First-principles data

DFT (r2SCAN) predicts that an In atom (neighbours O at 2.11, 2.14, 2.21, 2.24, 2.31 and 2.40 Å; nearest metal Zn at 2.90 Å; 3.91 Å from the defect) at an O vacancy (charge +1; the missing O was bonded to 2 In and 2 Zn; nearest metals Zn at 2.0 Å, In at 2.1 Å, In at 2.3 Å, Zn at 2.4 Å and In at 3.2 Å) in amorphous In-Ga-Zn oxide (In:Ga:Zn = 1:1:2) (remark: a learned potential made the glass; this form is never the stable one in HSE06) has a net s spin on the atom (in its PAW sphere) of 0.004 electrons, a net p spin on the atom (in its PAW sphere) of 0.000 electrons and a net d spin on the atom (in its PAW sphere) of 0.000 electrons.